When free holes in stillwellite-type BaBPO5 is calculated with HSE06 with spin–orbit coupling, the S (900 K, doping 1e+18 cm⁻³) is 727 μV/K, the S (900 K, doping 1e+19 cm⁻³) is 529 μV/K, the S (900 K, doping 1e+20 cm⁻³) is 330 μV/K and the S (900 K, doping 1e+21 cm⁻³) is 130 μV/K.

When free holes in AgScS2 (P-3m1) is calculated with HSE06 with spin–orbit coupling, the S (900 K, doping 1e+18 cm⁻³) is 747 μV/K, the S (900 K, doping 1e+19 cm⁻³) is 549 μV/K, the S (900 K, doping 1e+20 cm⁻³) is 356 μV/K and the S (900 K, doping 1e+21 cm⁻³) is 180 μV/K.

When n-type conduction in Ba2TeSe2 (I4/mmm) is calculated with r2SCAN with spin–orbit coupling, the S (900 K, doping 1e+18 cm⁻³) is -653 μV/K, the S (900 K, doping 1e+19 cm⁻³) is -456 μV/K, the S (900 K, doping 1e+20 cm⁻³) is -265 μV/K and the S (900 K, doping 1e+21 cm⁻³) is -113 μV/K.

When electrons in Ba2TaO3N (Cmcm) is calculated with HSE06 with spin–orbit coupling, the S (900 K, doping 1e+18 cm⁻³) is -574 μV/K, the S (900 K, doping 1e+19 cm⁻³) is -376 μV/K and the S (900 K, doping 1e+20 cm⁻³) is -179 μV/K.

When n-type conduction in Bi4SiSe7 (P-3m1) is calculated with HSE06 with spin–orbit coupling, the S (900 K, doping 1e+18 cm⁻³) is -126 μV/K, the S (900 K, doping 1e+19 cm⁻³) is -147 μV/K and the S (900 K, doping 1e+20 cm⁻³) is -121 μV/K.

When electrons in MgCdO2 (R-3m) is calculated with HSE06 with spin–orbit coupling, the S (900 K, doping 1e+18 cm⁻³) is -466 μV/K, the S (900 K, doping 1e+19 cm⁻³) is -272 μV/K and the S (900 K, doping 1e+20 cm⁻³) is -107 μV/K.

When electrons in SrMo2O4(AsO4)2 (P21/c) is calculated with HSE06 with spin–orbit coupling, the S (900 K, doping 1e+18 cm⁻³) is -799 μV/K, the S (900 K, doping 1e+19 cm⁻³) is -601 μV/K, the S (900 K, doping 1e+20 cm⁻³) is -403 μV/K and the S (900 K, doping 1e+21 cm⁻³) is -208 μV/K.

When holes in TlAgV2O6 (C2/c) is calculated with r2SCAN with spin–orbit coupling (remark: The holes are so heavy that they may hop rather than move in bands, which the calculation assumes), the S (900 K, doping 1e+18 cm⁻³) is 856 μV/K, the S (900 K, doping 1e+19 cm⁻³) is 658 μV/K, the S (900 K, doping 1e+20 cm⁻³) is 460 μV/K and the S (900 K, doping 1e+21 cm⁻³) is 260 μV/K.